Computed values

Within r²SCAN, tetragonal BaAgGaGe2 [No. 119] is found to have an average volume per atom of 23 Å³ per atom.

Mo on the Ta site (site 1 of 2) in tetragonal TiTa2NbC4 [No. 99] (1 in 8) was studied in AM05, where its electronic DOS in a window of about ±0.4 eV centered on the Fermi energy equals 0.327 states/eV per atom.

The (110) surface of SrCaSi [F-43m] (10.4 Å film) was studied in evGW0@r2SCAN, where its calculated E_gap equals 1.2 eV.

A freestanding sheet of rhombohedral Zn2In2S5 [No. 160] (1 layer) was studied in PET-OMAD-S+D3(BJ) (machine-learned potential), where its formation enthalpy equals -0.6 eV atom⁻¹.

Within PBEsol, hexagonal NaLiTe [No. 189] is found to have a C13 of 14.90 GPa, a C33 of 54.06 GPa, a C44 of 17.92 GPa and an isotropic Poisson ratio (VRH) of 0.225.

Within PET-OMat-S (machine-learned potential), hexagonal TiMo7N8 [No. 187] is found to have a formation enthalpy of -0.6 eV atom⁻¹.

rock-salt ZrN [No. 225] was studied in rev-vdW-DF2, where its electronic DOS in a window of about ±0.4 eV centered on the Fermi energy equals 0.311 states/eV per atom.

Within N12-SX, the (100) tetragonal Li2RaGeSe4 surface [No. 121] (10.5 Å film) is found to have an EA of 3.5 eV.

the (001) monoclinic Pb2PdCl6 surface [No. 14] (8.1 Å film) was studied in HSE06, where its calculated min. direct gap equals 3.224 eV.

Within r²SCAN, rhombohedral Zn2In2O5 [No. 160] is found to have an electron effective mass m* of 0.19 mₑ.

Within HSE06+D3(BJ), a neutral Pt monovacancy (next to 4 Se and 2 Te) in monoclinic ordered PtS0.4Se1.2Te0.4 [No. 8] (30-atom cell) is found to have an electronic DOS in a window of about ±0.4 eV centered on the Fermi energy of 0.218 states/eV per atom.

Within r²SCAN, Ga on the Sn site in orthorhombic AuIn3SnSb [No. 25] (1 in 4) is found to have a unit-cell edge length a of 4.630 angstrom, a lattice constant b of 5.060 angstrom, a unit-cell edge length c of 6.915 angstrom, a mean distance between the dopant and its 8 nearest neighbours of 2.932 angstrom and a volumetric strain based on volume per atom of -2.525 %.

Within PBEsol, a (10-11) film of AlP3 (about 10 Å thick, with Ga for the outermost Al) is found to have an EA of 4.6 eV.

Within MACE-MPA-0 (machine-learned potential), monoclinic Cu3Ni3Sn2 [No. 6] is found to have an average volume per atom of 14 Å³ per atom.

Within rMS-RPBEl, I on the S site (2-fold site) in monoclinic ordered In0.5Al0.5S [No. 12] (1 in 16) (remark: doubtful: it includes the strain energy of another functional's geometry) is found to have an energy of substitution of 0.9 eV.

Within WC, neutral F at an interstitial site in trigonal NaFeAlH6 [No. 149] (72-atom cell, from the pure elements) (remark: doubtful: it includes the strain energy of another functional's geometry) is found to have a formation enthalpy of -3.3 eV.